DFT results

MoN in I4/mmm by PBE+D3(BJ) → density 7.987 g/cm³, mean distance to the nearest neighbour 2.074 Å, lattice constant a 2.843 Å, lattice constant c 11.31 Å, shortest distance from Mo to another atom 2.074 Å [measured: MoN (phase not stated): density 9180 kg/m³]
BrIKRb in P4/mmm, no. 123, +3.6% biaxial strain in the (001) plane, other dimensions held by revPBE+D3 → hole mass (harmonic mean over directions) 1.685 m_e, energy relative to the unstrained cell 9.271 meV/atom, mean in-plane stress, positive in tension 0.875 GPa